(10-10) GaAl₅N₆ surface (space group P31m), 4.7-Å-thick slab by SevenNet-l3i5 (machine-learned potential) => E_surf 2.30 J/m^2
Mo₂SSeTe₂ (space group P3m1), substitutional bismuth on the molybdenum site (next to 6 Te), 1 in every 8 substituted by MACE-MPA-0 (machine-learned potential) (remark: doubtful: it includes the strain energy of another functional's geometry) => ΔE_sub 3.43 eV
CdZnSnO4 (space group Imma), neutral O vacancy (next to 2 Cd, 1 Sn and 1 Zn), 28-atom cell, from the pure elements by DFT-PBEsol => formation enthalpy 3.21 eV
CoPd (space group Fd-3m), (001) surface, 7.5 Å film by PW91 => N(E) within ~0.2 eV of EF 1.272 states/eV per atom, spin polarization near the Fermi level -74.35 %, largest atomic spin magnetic moment 2.049 μ_B
Sn2Si4C3Ge3 (space group P3m1), Ga substituting for Sn (4-fold site), 1 in 6 by DFT-r2SCAN => lattice parameter a 3.620 Å, cell parameter along the c axis 18.18 Å, ⟨d⟩ from the doped site to its 4 NNs 2.123 Å, change in average atomic volume -1.951 %
MoRu (space group P-6m2), neutral ruthenium on the molybdenum site, 36-atom supercell at +1.6% (0001) epitaxial strain by DFT-PBE => N(E) within ~0.4 eV of EF 0.982 states/eV per atom
ordered Ge₁.₅Si₁.₅N₄ (space group Pm), neutral silicon vacancy (site 3 of 3), cell size N_atoms = 28 by rev-vdW-DF2 => computed widest band gap in the vicinity of the Fermi level 2.235 eV, computed electronic gap between occupied and empty levels 0.000 eV
MgCoGeO₄ (space group Imma), neutral magnesium on the cobalt site, 28 atoms per supercell, pure elements as reference by BLYP (remark: doubtful: it includes the strain energy of another functional's geometry) => formation enthalpy -4.38 eV
Ga₂AsBi (space group R3m), neutral gallium vacancy (next to 1 As and 3 Bi), cell size N_atoms = 28 by DFT (LDA) => mean outward NN displacement Δr around the defect -0.415 Å, largest displacement of a host atom 0.464 Å
Ga₅AlAs₆ (space group C222) by PBE+D4 => computed widest band gap in the vicinity of the Fermi level 0.324 eV, computed electronic gap between occupied and empty levels 0.324 eV
(0001) trigonal tellurium surface (space group P3₁21), 17.9-Å-thick slab by DFT (LDA) => VBM depth below vacuum 5.30 eV [measured: Te (P3121): ionisation energy = 4.9 eV (photoemission threshold)]
Al₄TeSeSO, 2D sheet by DFT-PBEsol => Γ-point frequency of the computational cell's topmost phonon branch 565.7 cm⁻¹, alloy formation energy referenced to the corresponding Al₄TeSeS₂ and Al₄TeSeO₂ sheets 26.82 meV atom⁻¹
OsO2 (space group P42/mnm), (001) surface, 6.4 Å film by DFT-PBEsol => mean distance to the closest neighbouring atom 1.882 Å, z_max − z_min of the slab's atomic positions 4.611 Å, shortest interatomic distance 1.839 Å
(1 1 0) CsCl-type ruthenium aluminide surface, 8.5-Å-thick slab by DFT-PBE => workfunction 4.68 eV
In5P2As3 (space group R3m), (11-20) surface, 4.3 Å film by rev-vdW-DF2 (remark: doubtful: it includes the strain energy of another functional's geometry) => E_surf 0.53 J/m^2
(0 1 0) monoclinic calcium carbide-II surface, 6.1-Å-thick slab by DFT-PBEsol => E_surf 0.96 J/m^2